DFT results

Within RPBE//rev-vdW-DF2, Ru(Me-amd)2(CO)2 adsorbed on Ru(0001) precovered with 10.1 H per nm² (1.59 nm² cell, Me-amd: N,N'-dimethylacetamidinate) (remark: the same calculation in rev-vdW-DF2 missed its lab check on clean surfaces; the search may have missed a lower arrangement of the layer) is found to have an adsorption energy (negative if bound) of 0.45 eV and a change in adsorption energy from the clean surface (positive if weaker) of 1.24 eV. Within optB88-vdW//rev-vdW-DF2, Al(C2H5)2F adsorbate on Ni2Al3(10-11), Al-terminated (remark: the same calculation in rev-vdW-DF2 missed its lab check) is found to have an adsorption energy (negative if bound) of -2.01 eV and a formation energy (against Al(s), CH4(g), HF(g) and H2(g)) of -0.75 eV. MoOBr2 adsorbed on Si-terminated Mo3Si(110) precovered with 11.8 O per nm² (1.35 nm² cell) was studied in optB88-vdW//rev-vdW-DF2 (remark: the same calculation in rev-vdW-DF2 missed its lab check on clean surfaces; the surface itself rearranges; the layer rearranges into a higher form than its reference, and a lower one may exist; the layer has a lower arrangement that the search missed), where its adsorption energy (negative if bound) equals -2.56 eV and its change in adsorption energy from the clean surface (positive if weaker) equals 1.53 eV. O3 on the clean SrO-terminated tetragonal SrTiO3(001) surface (molecular adsorption, coverage 0.83 nm⁻²) was studied in ωB97M-V//r2SCAN+rVV10 (remark: the real surface's reconstruction is left out; at best metastable, as a reacted form is lower in r2SCAN+rVV10), where its adsorption energy (negative if bound) equals -1.34 eV.